Computed values

Cr3Te4 in Pm-3m by DFT (r2SCAN) => calculated density 6.25 g cm⁻³, ΔE vs. competing phases 215 meV/atom, crystal binding energy relative to isolated atoms 3.03 eV per atom, N(EF) 0.37 per eV per atom